First-principles data

formula & case & method & remark & added area-specific resistance vs. the undoped boundary [fΩ m²] & areal resistance [fΩ m²] & mean electron reflectance [%] & ballistic Landauer conductance per unit area [×10¹⁵ S/m²] \\
\hline
Co substituting for Al at the Σ3 (111)[1-10] symmetric tilt grain boundary in CsCl-type RuAl & 3.24 solute atoms per nm² & LDA + Landauer transport & the same calculation in r2SCAN missed its lab check on pure metals' clean boundaries; what a magnetic solute adds depends strongly on the functional; the functionals differ on the solute's moment; may not be converged & 0.4 & 1.89 & 72.3 & 0.3833 \\
Zn at the (10-12)[1-210] symmetric tilt grain boundary in hcp Ru & substituting for Ru, 2.92 solute atoms per nm² & r²SCAN + Landauer transport & this method missed its lab check on pure metals' clean boundaries; may not be converged & 0.030 & 0.575 & 50.0 & 0.8700 \\
CsCl-type NiAl bicrystal with S-for-Al substitution at its Σ5 (210)[001] symmetric tilt boundary & 5.45 solute atoms per nm² & LAK + Landauer transport & the same calculation in r2SCAN missed its lab check on pure metals' clean boundaries; may not be converged & 0.176 & 1.03 & 51.0 & 0.4968 \\
Mn at the symmetric Σ11 (113)[1-10] tilt GB in face-centered cubic Ir & substituting for Ir, 2.72 solute atoms per nm² & r²SCAN + Landauer transport & this method missed its lab check on pure metals' clean boundaries; what a magnetic solute adds depends strongly on the functional; may not be converged & 0.121 & 0.406 & 45.2 & 1.115 \\
Ta-decorated Σ9 (221)[1-10] symmetric tilt grain boundary in bcc Mo & substituting for Mo, 1.12 solute atoms per nm² & r²SCAN + Landauer transport & this method missed its lab check on pure metals' clean boundaries; may not be converged & -0.079 & 0.815 & 49.4 & 0.6058 \\
N at the Σ5 (210)[001] symmetric tilt grain boundary in fcc Rh & interstitial, 3.1 solute atoms per nm² & r²SCAN + Landauer transport & this method missed its lab check on pure metals' clean boundaries; may not be converged & 0.089 & 0.398 & 48.4 & 1.216 \\
Cu substituting for Al at the Σ3 (112)[1-10] symmetric tilt grain boundary in L12 Al3Sc & 0.61 solute atoms per nm² & LAK + Landauer transport & the same calculation in r2SCAN missed its lab check on pure metals' clean boundaries; the solute hardly binds there; the solute's site lies off the boundary plane; may not be converged & 0.090 & 1.87 & 51.2 & 0.2740 \\
chlorine impurity at a Σ13 (320)/[001] symmetric tilt grain boundary in face-centered cubic copper & substituting for Cu, 4.34 solute atoms per nm² & r²SCAN + Landauer transport & this method missed its lab check on pure metals' clean boundaries; the solute changed the boundary's structure; may not be converged & 0.811 & 0.928 & 52.0 & 0.5599 \\
interstitial B at the (211) twin boundary in θ-CuAl2 & 2.71 solute atoms per nm² & LAK + Landauer transport & the same calculation in r2SCAN missed its lab check on pure metals' clean boundaries; may include another fault beside the boundary; the solute changed the boundary's structure; may not be converged & 0.193 & 1.14 & 51.5 & 0.4518 \\
Mo substituting for Co at the Σ11 (113)[1-10] symmetric tilt grain boundary in fluorite CoSi2 & 1.07 solute atoms per nm² & r²SCAN + Landauer transport & this method missed its lab check on pure metals' clean boundaries; may not be converged & -0.13 & 1.85 & 59.8 & 0.3225 \\